CeOBiS2(100) surface (P4/nmm, No. 129), 8.0-Å-thick slab; PBEsol; average nearest-neighbor distance: 2.456 Å; film thickness measured between the outermost atomic centers: 6.287 Å; min. internuclear distance: 2.178 Å
BaLaNi2As2(11-20) surface (P-3m1, No. 164), 8.2-Å-thick slab; r²SCAN; average nearest-neighbor distance: 2.573 Å; film thickness measured between the outermost atomic centers: 6.667 Å; min. internuclear distance: 2.287 Å
Pt3Cu4(100) surface (I4/mmm, No. 139), 6.8-Å-thick slab; r²SCAN; average nearest-neighbor distance: 2.495 Å; film thickness measured between the outermost atomic centers: 5.827 Å; min. internuclear distance: 2.401 Å
Ir3Cu2(10-11) surface (R-3m, No. 166), 4.6-Å-thick slab; r²SCAN (remark: doubtful: the cells may differ in a second way, such as a distortion that only some of them made, so their differences needn't come from the stated change); average nearest-neighbor distance: 2.484 Å; min. internuclear distance: 2.434 Å